Formula & Space group & Case & Theory & ¹⁴N HFC principal value A$_{ii}$ (lowest in magnitude) [MHz] & Intermediate-magnitude principal value of the ¹⁴N hyperfine tensor [MHz] & Principal ¹⁴N hyperfine coupling constant of largest magnitude [MHz] & Core spin-polarisation contribution to the ¹⁴N Fermi contact term [MHz] \\
\hline
beta-Si$_3$N$_4$ & P6$_3$/m & Ta$_{\mathrm{i}}$ center, charge +1, spin 1, about S6 symmetry, nucleus: N with 3 Si at 1.73 to 1.74 Å, 3.29 Å from the atom with the most spin, mean of 6 alike & HSE06 hybrid DFT & 1.43 & 1.44 & 2.85 & -0.30 \\